First-principles data

With DFT (PBE), we obtain for YInZn2Si2N6 (space group P1) (remark: doubtful: it includes the strain energy of another functional's geometry) an energy of mixing from YZnSiN3 and InZnSiN3 in the Cc structure of 2.633 meV/atom.